DFT results

WC predicts that the point defect Ga_B in Ca2IrB in R3m (1 of 13 replaced) has a near-Fermi-level density of states (DOS, window half-width ≈ 0.4 eV) of 0.580 states/eV per atom.
r2SCAN-L gives the neutral point defect V_Al in Zr5AlSb3 in P6_3/mcm (36-atom supercell) a near-Fermi-level density of states (DOS, window half-width ≈ 0.4 eV) of 0.554 states/eV per atom.
rVV10 gives the point defect Al_S (3-fold site) in Sb2AsS2 in C2/m (doped with 8.33% aluminum) a near-Fermi-level density of states (DOS, window half-width ≈ 0.4 eV) of 0.198 states/eV per atom.
DFT-PBEsol predicts that the point defect Lu_Sc in Ba3Sc2ZrO9 in P-3m1 (1 of 4 replaced) has a near-Fermi-level density of states (DOS, window half-width ≈ 0.4 eV) of 0.831 states/eV per atom.
DFT (r2SCAN) predicts that Cr3Sn in Pm-3n has a near-Fermi-level density of states (DOS, window half-width ≈ 0.4 eV) of 0.898 states/eV per atom.
DFT-PBEsol predicts that TiFeP in P-62m has a near-Fermi-level density of states (DOS, window half-width ≈ 0.4 eV) of 0.750 states/eV per atom.
hybrid DFT (HSE06) gives VRh6Al in P4/mmm a near-Fermi-level density of states (DOS, window half-width ≈ 0.4 eV) of 0.485 states/eV per atom.
DFT (r2SCAN) gives BaAgGa3 in I4mm a near-Fermi-level density of states (DOS, window half-width ≈ 0.4 eV) of 0.413 states/eV per atom.
TM predicts that V16CdIr15 in I4/mmm has a near-Fermi-level density of states (DOS, window half-width ≈ 0.4 eV) of 0.932 states/eV per atom.
vdW-DF-cx gives Y2FePt3Ge4 in P-4m2 a near-Fermi-level density of states (DOS, window half-width ≈ 0.4 eV) of 0.538 states/eV per atom.
r2SCAN+rVV10 gives the neutral point defect Va_Mo (site 2 of 2) in VMo2TaS8 in Pmm2 (24-atom supercell) (remark: doubtful: the cell, or its vacuum, may be too small for this result) a near-Fermi-level density of states (DOS, window half-width ≈ 0.4 eV) of 0.359 states/eV per atom.
MS1 gives the neutral point defect Y_i in YPdGa2Al4 in P4/mmm (32-atom supercell) a near-Fermi-level density of states (DOS, window half-width ≈ 0.4 eV) of 0.329 states/eV per atom.
DFT (r2SCAN) predicts that ZrTi2Nb2N5 in I4mm has a near-Fermi-level density of states (DOS, window half-width ≈ 0.4 eV) of 0.396 states/eV per atom.
HSE12s predicts that the neutral point defect Sn_Zn in TiNbZnSn in Pmmm (32-atom supercell) has a near-Fermi-level density of states (DOS, window half-width ≈ 0.4 eV) of 0.371 states/eV per atom.
hybrid DFT (HSE06) predicts that a neutral Ag vacancy (site 1 of 2) in Ba4Ag2O in P21/m (28-atom cell) has a near-Fermi-level density of states (DOS, window half-width ≈ 0.4 eV) of 0.585 states/eV per atom.
DFT-PBEsol gives a neutral Ga-on-Sn antisite in La5Ga2Sn in I4/mcm (32-atom cell) a near-Fermi-level density of states (DOS, window half-width ≈ 0.4 eV) of 1.174 states/eV per atom.
TM predicts that Pd5Ag2Bi in C2/m has a near-Fermi-level density of states (DOS, window half-width ≈ 0.4 eV) of 0.443 states/eV per atom.
r2SCAN+D3(BJ) gives the neutral point defect V_As (3-fold site) in As3Se2 in R-3m (35-atom supercell) a near-Fermi-level density of states (DOS, window half-width ≈ 0.4 eV) of 0.349 states/eV per atom.
SCAN+rVV10 predicts that Mn3Si2 in R-3m has a near-Fermi-level density of states (DOS, window half-width ≈ 0.4 eV) of 0.599 states/eV per atom, a spin polarization near E_F of -43.04 % and a maximum site-projected spin moment of 2.675 μB.
SOGGA gives Ni6Ag2SnPb11 in Pm a near-Fermi-level density of states (DOS, window half-width ≈ 0.4 eV) of 0.515 states/eV per atom.
MS-B86bl gives PtNi2Cu3Al6 in Fmm2 a near-Fermi-level density of states (DOS, window half-width ≈ 0.4 eV) of 0.240 states/eV per atom.
hybrid DFT (HSE06) predicts that Pd15SiAl16 in Fm-3m has a near-Fermi-level density of states (DOS, window half-width ≈ 0.4 eV) of 0.240 states/eV per atom.
DFT (LDA) gives the neutral point defect V_Sn in La3PdSn3Ge2 in P31m (27-atom supercell) a near-Fermi-level density of states (DOS, window half-width ≈ 0.4 eV) of 0.568 states/eV per atom.
r2SCAN+rVV10 gives the neutral point defect H_i in Ag3Zn4Al4 in P-1 (33-atom supercell) a near-Fermi-level density of states (DOS, window half-width ≈ 0.4 eV) of 0.275 states/eV per atom.
MS-PBEl gives monoclinic Pt3Si a near-Fermi-level density of states (DOS, window half-width ≈ 0.4 eV) of 0.344 states/eV per atom.
DFT (r2SCAN) predicts that the point defect Cu_Ir in LaIrSiP in P4/nmm (1 of 8 replaced) has a near-Fermi-level density of states (DOS, window half-width ≈ 0.4 eV) of 0.367 states/eV per atom.
DFT-PBEsol gives the neutral point defect V_Mg (site 1 of 3) in SrMg5Y4 in P4/mmm (40-atom supercell) a near-Fermi-level density of states (DOS, window half-width ≈ 0.4 eV) of 1.040 states/eV per atom.
DFT (r2SCAN) predicts that the neutral point defect Pd_Mg in MgZrPdCu in F-43m (32-atom supercell) has a near-Fermi-level density of states (DOS, window half-width ≈ 0.4 eV) of 0.653 states/eV per atom.
hybrid DFT (HSE06) predicts that the point defect Ga_Ti in B11 TiAu in P4/nmm (1 of 16 replaced) has a near-Fermi-level density of states (DOS, window half-width ≈ 0.4 eV) of 0.408 states/eV per atom.
DFT (r2SCAN) predicts that Sc substituting for Ge in A15 Nb3Ge in Pm-3n (25% Sc) has a near-Fermi-level density of states (DOS, window half-width ≈ 0.4 eV) of 0.856 states/eV per atom.
WC gives Zr4IrPt7Ag4 in C2 (distant pair) a near-Fermi-level density of states (DOS, window half-width ≈ 0.4 eV) of 0.379 states/eV per atom.
BEEF-vdW predicts that Hf3Ti5N8 in R-3m has a near-Fermi-level density of states (DOS, window half-width ≈ 0.4 eV) of 0.398 states/eV per atom.